{"compound": "H8Ni3P2O12", "space_group": "P2_1/c, monoclinic", "method": "r2SCAN", "net magnetization [μB per atom]": 0.24}